r2SCAN run on BaSrGaAl in Amm2 finished: wavelength of the dip in R(λ) = 400 nm, reflectivity at the dip wavelength = 36 %